Simulation summary

## Nb3Ta3P4N2 [P1]
LDA results
excess enthalpy over a mechanical mixture of C2 TaNbP2 and C2 TaNbN2: 273.7 meV per atom